[r²SCAN] V6ZnAl5 (Immm), (011) surface, ending in half a plane of Zn over V: average surface stress (fxx + fyy)/2 (positive in tension) = 1.5 N/m
[r²SCAN] YNiAl2 (No. 63), (001) slab, terminated by Al over YNi: average surface stress (fxx + fyy)/2 (positive in tension) = 1.1 N/m
[r²SCAN] V5Ge (No. 65), (110) slab, terminated by a half-occupied layer of Ge over V: average surface stress (fxx + fyy)/2 (positive in tension) = 1.7 N/m
[r²SCAN] Sc5Ir4Ag (P4/mmm), (101) surface, ending in ScIr over ScIr and ScAg: average surface stress (fxx + fyy)/2 (positive in tension) = 0.9 N/m
[r²SCAN] Sc2Mo3Ge4 (No. 62), (010) slab, terminated by Ge over Sc: average surface stress (fxx + fyy)/2 (positive in tension) = 3.2 N/m
[r²SCAN+rVV10] La2Se2S (Cmc21), (010) surface, ending in Se over La: average surface stress (fxx + fyy)/2 (positive in tension) = -1.0 N/m
[r²SCAN] ZrCr2 (No. 141), (101) slab, terminated by a half-occupied layer of Cr over Zr: average surface stress (fxx + fyy)/2 (positive in tension) = 0.4 N/m
[r²SCAN] HfTi6Sn4 (R-3m), (01-12) surface, ending in Sn over 2 Ti: average surface stress (fxx + fyy)/2 (positive in tension) = 2.3 N/m
[r²SCAN] RhPtIn4 (No. 123), (100) slab, terminated by a half-occupied layer of RhIn2 over PtIn2: average surface stress (fxx + fyy)/2 (positive in tension) = 0.6 N/m
[r²SCAN] Ba5SrMg4 (P4/mmm), (101) surface, ending in Mg over Ba and Mg: average surface stress (fxx + fyy)/2 (positive in tension) = 0.4 N/m
[r²SCAN+rVV10] Ag(NH3)Br (P21/m), (100) surface, ending in Br over 2 H: average surface stress (fxx + fyy)/2 (positive in tension) = 0.1 N/m
[r²SCAN] full-Heusler Cu2MnIn, (110) slab, terminated by Cu2MnIn over Cu2MnIn: average surface stress (fxx + fyy)/2 (positive in tension) = 2.1 N/m
[r²SCAN] HfGeS (No. 129), (100) slab, terminated by a half-occupied layer of HfGeS over HfGeS: average surface stress (fxx + fyy)/2 (positive in tension) = 1.5 N/m
[r²SCAN] CaNiAs (No. 187), (0001) slab, terminated by a half-occupied layer of Ca over NiAs: average surface stress (fxx + fyy)/2 (positive in tension) = -0.6 N/m
[r²SCAN] LaCuMnSe3 (No. 11), (100) slab, terminated by Se over Mn, Se and La: average surface stress (fxx + fyy)/2 (positive in tension) = 0.3 N/m
[r²SCAN] MnCoGa2 (No. 123), (102) slab, terminated by Ga over MnCo: average surface stress (fxx + fyy)/2 (positive in tension) = 1.9 N/m
[r²SCAN] Y3IrO6 (R-3), (10-11) surface, ending in half a plane of Ir over O and O: average surface stress (fxx + fyy)/2 (positive in tension) = -0.6 N/m
[r²SCAN] Y4Co2InGe4 (No. 12), (100) slab, terminated by a half-occupied layer of In over Ge: average surface stress (fxx + fyy)/2 (positive in tension) = 0.3 N/m
[r²SCAN] NbRhIr2 (No. 123), (111) slab, terminated by NbRhIr2 over NbRhIr2: average surface stress (fxx + fyy)/2 (positive in tension) = 2.7 N/m
[r²SCAN] UReC2 (No. 62), (100) slab, terminated by URe over C: average surface stress (fxx + fyy)/2 (positive in tension) = 0.3 N/m
[r²SCAN] SrSi6 (No. 63), (110) slab, terminated by 2 Si over 2 Si and Sr: average surface stress (fxx + fyy)/2 (positive in tension) = -0.3 N/m
[r²SCAN+rVV10] RbTbS2 (No. 166), (10-14) slab, terminated by S over RbTb (remark: 4f levels left out): average surface stress (fxx + fyy)/2 (positive in tension) = 0.6 N/m
[r²SCAN] Zr4NbC4 (No. 87), (001) slab, terminated by Zr4NbC4 over Zr4NbC4: average surface stress (fxx + fyy)/2 (positive in tension) = 2.7 N/m
[r²SCAN] rock-salt SnP, (110) slab, terminated by a half-occupied layer of SnP over SnP: average surface stress (fxx + fyy)/2 (positive in tension) = 0.8 N/m